First-principles data

[optB86b-vdW on r2SCAN geometries] TiSi2 (#63), Ta solute, element-rich limits at μi = μi(pure element) or where a vacancy formation energy reaches zero, other compounds neglected (remark: the same calculation in r2SCAN missed its lab check; this route is in doubt): equilibrium activation energy Q for diffusion via Ti vacancies in the Ti-rich limit, measured from its lowest-energy site = 8.34 eV, Si-rich equilibrium activation enthalpy of diffusion via V_Ti, with its most stable site as the zero of energy = 6.26 eV
[DFT-r2SCAN] Ti2N (#136), V solute, element-rich limits at μi = μi(pure element) or where a vacancy formation energy reaches zero, other compounds neglected (remark: this method missed its lab check): equilibrium activation energy Q for diffusion via Ti vacancies in the Ti-rich limit, measured from its lowest-energy site = 6.44 eV, N-rich equilibrium activation enthalpy of diffusion via V_Ti, with its most stable site as the zero of energy = 4.24 eV
[RPBE on r2SCAN geometries] TiN (Fm-3m), dissolved La, rich limits set by the pure elements or spontaneous vacancies, ignoring other compounds (remark: the same calculation in r2SCAN missed its lab check): equilibrium activation energy Q for diffusion via Ti vacancies in the Ti-rich limit, measured from its lowest-energy site = 4.69 eV, N-rich equilibrium activation enthalpy of diffusion via V_Ti, with its most stable site as the zero of energy = 2.92 eV
[PBEsol on r2SCAN geometries] RuTi (Pm-3m), dissolved Be, rich limits set by the pure elements or spontaneous vacancies, ignoring other compounds (remark: the same calculation in r2SCAN missed its lab check; may not be converged with the cell's size; this route is in doubt): Ru-rich equilibrium activation enthalpy of diffusion via V_Ti, with its most stable site as the zero of energy = 5.29 eV, equilibrium activation energy Q for diffusion via Ti vacancies in the Ti-rich limit, measured from its lowest-energy site = 7.76 eV